With HSE06, we obtain for C5H10Br2O2 [#14] a calculated band gap of 6.22 eV.